Simulation summary

r2SCAN run on Zn2LaAuTe4 (space group P2/m), at 2 GPa finished: calculated band gap = 0.00 eV